{"formula": "IrO₂ (iridium oxide)", "sg": "P4₂/mnm", "case": "bound I–vacancy pair, with the vacancy on the Ir site,, I coordinated by 6 O", "xc": "r²SCAN", "q_Bader(I) [e]": 2.60, "volume of the I atom's Bader basin [Å3]": 12.6}
{"formula": "bare Mo(110) slab", "case": "I atom (bonded to Ti, and to 3 Mo of the surface; one of 2 alike) of intact adsorbed TiI4, adsorbate coverage of 0.89 per nm²", "xc": "r²SCAN on r²SCAN+rVV10 geometries", "remark": "partly dissociated, with a bond stretched by over 18%; at best metastable, as a reacted form is lower", "Bader atomic charge q(I) in the electronic ground state [e]": -0.50, "Bader atomic charge q(I) in the core-hole final state, hole charge counted [e]": -0.13, "adsorbate's uptake of Bader electrons in response to core ionisation (overstates the charge transfer)": 0.72}
{"formula": "TaC (tantalum carbide)", "sg": "Fm3̄m", "case": "iodine interstitial defect, lowest-energy site, I kicks out C and occupies its site, I coordinated by 6 Ta and 12 C, host C displaced off-lattice", "xc": "r²SCAN", "q_Bader(I) [e]": -0.56, "volume of the I atom's Bader basin [Å3]": 19.8}
{"formula": "OH-terminated m-HfO₂(1̄11) (terminal OH: 2.3 nm⁻², bridging OH: 2.3 nm⁻²)", "case": "I atom (bonded to Si, and to Hf of the surface) of intact adsorbed SiI4, adsorbate coverage of 0.76 per nm²", "xc": "r²SCAN on r²SCAN+rVV10 geometries", "remark": "partly dissociated, with a bond stretched by over 18%; at best metastable, as a reacted form is lower", "Bader atomic charge q(I) in the electronic ground state [e]": -0.51, "Bader atomic charge q(I) in the core-hole final state, hole charge counted [e]": 0.08, "adsorbate's uptake of Bader electrons in response to core ionisation (overstates the charge transfer)": 0.16}